spiroffite (Mn2Te3O8) was studied in r²SCAN+U, where its largest local moment equals 4.17 μB, its saturation magnetisation μ_0M_s equals 0.00 T and its lowest energy among non-FM spin configurations, referenced to FM equals -11 meV per magnetic atom.
Ga3Ag5Mg [R-3c] was studied in GGA-PBE, where its total magnetic moment per atom equals 0.0 μ_B/atom.
NaF3 [C2/m] was studied in HSE, where its calculated minimum vertical gap between the valence and conduction bands equals 3.47 eV.
CdPbSe2 [P6_3mc] (no spin) was studied in r²SCAN+rVV10, where its formation enthalpy equals -0.7 eV per atom.